PBE+D3(BJ) run on indium monotelluride (R3m, #160) finished: enthalpy of formation = -0.27 eV per atom; vs experiment: InTe (I4/mcm): formation enthalpy = -17.2 kcal/mol (298 K)
PET-MAD-S 1.6 (machine-learned potential) run on wurtzite zinc(II) oxide (P6_3mc, #186), uniaxial strain ε = -1% along [11-20] finished: minimum optical phonon frequency ω_min at the Γ point (imaginary modes negative) = 91.43 cm⁻¹
MACE-MPA-0 (machine-learned potential) run on intermetallic MoWCo4 (F-43m, #216) finished: V/N = 12.0 Å³/atom
HSE06@PBE run on indium(III) fluoride (Pm-3m, #221) finished: calculated smallest valence-to-conduction band gap at the same k-point = 6.432 eV; vs experiment: InF3 (R-3c): band gap = 8.2 eV
GFN1-xTB (tight binding) run on Sn3SiGe4 (P3m1, #156), uniaxial strain ε = +2% along [0001] finished: V/N = 27.2 Å³/atom
non-SCC DFTB (tight binding) run on w-boron nitride, sheared by +1.12% between the [1-100] and [11-20] axes finished: minimum optical phonon frequency ω_min at the Γ point (imaginary modes negative) = 461.5 cm⁻¹
PBE0@PBE run on GaAlSe3 (C2/m) finished: calculated E_g = 1.56 eV
PBE+D3(BJ) run on ZnSnN2 (R3m) finished: minimum optical phonon frequency ω_min at the Γ point (imaginary modes negative) = 90.09 cm⁻¹
PET-OMat-S (machine-learned potential) run on NbBGe2 (R3m, #160) (remark: without LO-TO splitting) finished: highest phonon wavenumber at q = 0 (without LO–TO splitting) = 492 cm⁻¹
LAK run on ScAl2F9 (scandium aluminum fluoride) (P4/mmm, #123) finished: calculated smallest valence-to-conduction band gap at the same k-point = 7.487 eV
PBEsol run on In2AsP (P-4m2) finished: enthalpy of formation = 0.07 eV per atom
Stillinger-Weber (force field) run on Hg6SSe4Te (P3m1, #156) finished: V/N = 28.4 Å³/atom